HgCd3S4 (Pmn21); r2SCAN with spin–orbit coupling; intrinsic carrier density at 900 K: 2.6e+16 per cm³
rhombohedral ScCoSr$_{3}$O$_{6}$ (R-3c); r2SCAN+U; constant-volume specific heat (Cv, 298 K): 0.475 kJ/(kg K)
tetragonal IrSc$_{2}$O$_{6}$ (P4$_{2}$/mnm), 300 K; r²SCAN; κ$_{L}$ along a: 13 W/m-K; lattice contribution to the b-axis thermal conductivity: 13 W/m-K; κ$_{L}$,c: 14 W/m-K
Ho-211 (BaCuHo<sub>2</sub>O<sub>5</sub>), at 300 K; r²SCAN; κ$_{L}$ along a: 4.4 W/m-K; lattice contribution to the b-axis thermal conductivity: 5.0 W/m-K; κ$_{L}$,c: 4.0 W/m-K